Simulation summary

## interstitial C at the asymmetric 22° grain boundary (10 -9 -1 7)/(5 -11 6 7) in hcp Ru, site ranked 31 of 101 from the most stable by a learned potential, 0.84 solute atoms per nm²
GGA-PBEsol results
remark: not checked against measurements; the solute changed the boundary's structure
segregation energy relative to the most stable bulk Ru site (negative = bound): -1.23 eV